DFT results

LaYSb2B2N2 in P4mm
functional: r2SCAN
density of electronic states g(E) within roughly 0.2 eV on either side of the Fermi level: 0.251 states/eV per atom

Zr2AuCu in Cmmm
functional: rev-vdW-DF2
density of electronic states g(E) within roughly 0.2 eV on either side of the Fermi level: 0.995 states/eV per atom
average band velocity magnitude at EF: 4.863 10⁵ m/s

BaCuSn3 in I4mm
functional: PBEsol
density of electronic states g(E) within roughly 0.2 eV on either side of the Fermi level: 0.270 states/eV per atom
modulus of rigidity (Hill average): 25.64 GPa
Hill-averaged Young's modulus: 66.65 GPa
elastic stiffness coefficient c11: 80.38 GPa
elastic stiffness coefficient c12: 52.36 GPa
elastic stiffness coefficient c13: 36.08 GPa

NbWRuCu in Pmm2
functional: r2SCAN
density of electronic states g(E) within roughly 0.2 eV on either side of the Fermi level: 0.756 states/eV per atom
average band velocity magnitude at EF: 3.565 10⁵ m/s
polarization-averaged intraband plasma energy: 4.761 eV
product of resistivity and electron mean free path, averaged over directions: 9.900 10⁻¹⁶ Ω m²

PdNi2Ga in P4/mmm, +1.6% biaxial strain in the (110) plane, other dimensions held
functional: MS-PBEl
density of electronic states g(E) within roughly 0.2 eV on either side of the Fermi level: 0.520 states/eV per atom
average band velocity magnitude at EF: 3.172 10⁵ m/s
degree of spin polarisation around EF: -59.79 %
maximum local spin moment: 0.516 μB
strain energy: 7.379 meV atom⁻¹
average in-plane normal stress (+ tensile, − compressive): 6.152 GPa

TiPd2Sn in P4/mmm
functional: r2SCAN+D3(BJ)-ATM
density of electronic states g(E) within roughly 0.2 eV on either side of the Fermi level: 0.321 states/eV per atom
average band velocity magnitude at EF: 5.569 10⁵ m/s

VPdNi2Ge2 in P4mm, at 5 GPa
functional: LDA
density of electronic states g(E) within roughly 0.2 eV on either side of the Fermi level: 0.894 states/eV per atom

TiPt2Se6 in P-3m1, at 8 GPa
functional: LDA
density of electronic states g(E) within roughly 0.2 eV on either side of the Fermi level: 0.293 states/eV per atom

Ti2SnC in R3m
functional: LDA
density of electronic states g(E) within roughly 0.2 eV on either side of the Fermi level: 0.431 states/eV per atom
average band velocity magnitude at EF: 4.560 10⁵ m/s

NiCu3 in Pm-3m
functional: PBEsol
density of electronic states g(E) within roughly 0.2 eV on either side of the Fermi level: 0.585 states/eV per atom
average band velocity magnitude at EF: 4.481 10⁵ m/s
polarization-averaged intraband plasma energy: 6.172 eV
product of resistivity and electron mean free path, averaged over directions: 7.766 10⁻¹⁶ Ω m²

LaYPt2 in Amm2, +1.6% biaxial strain in the (001) plane
functional: HSE06
density of electronic states g(E) within roughly 0.2 eV on either side of the Fermi level: 0.546 states/eV per atom
average band velocity magnitude at EF: 5.497 10⁵ m/s
strain energy: 4.811 meV atom⁻¹
average in-plane normal stress (+ tensile, − compressive): 1.985 GPa

ordered Cu3Sn0.5Ge0.5 in P-6m2
functional: LDA
density of electronic states g(E) within roughly 0.2 eV on either side of the Fermi level: 0.260 states/eV per atom